DFT results

According to WC, a (010) film of TiSi (about 8 Å thick) has a calculated band gap of 0.00 eV.